{"compound": "Ce4Cu4O4TeS3", "space_group": "I4mm", "method": "PBEsol", "magnetization M [μB per atom]": 0.25}
{"compound": "Ga₂SSeTe", "space_group": "Cm, monoclinic", "system": "Cl_{S}, 1/6 substitution", "method": "LDA", "calculated maximum gap around the Fermi energy [eV]": 0.406, "calculated ε(lowest unoccupied) − ε(highest occupied) [eV]": 0.000}